Calculated properties

Formula	Case	Theory	Remark	a$_{iso}$(²⁷Al) [MHz]	²⁷Al anisotropic hyperfine constant b (A∥ = a + 2b) [MHz]
sapphire (Al$_2$O$_3$)	C–La defect pair (C$_\text{O}$–La$_\text{Al}$), charge +1, spin 1/2, about C1 symmetry, nucleus: Al with 4 O at 1.75 to 2.14 Å and 1 C at 1.94 Å, 1.94 Å from the atom with the most spin	PBEsol on HSE06 geometries	this charge is never the stable one; the isotropic part lacks core polarization	81.3	7.34
wurtzite AlN	Si–Zr defect pair (Si$_\text{Al}$–Zr$_\text{Al}$), charge 0, spin 1, about C1 symmetry, nucleus: Al with 4 N at 1.83 to 1.90 Å, 3.21 Å from the atom with the most spin	DD-PBE0 on HSE06 geometries	the isotropic part lacks core polarization	14.2	0.77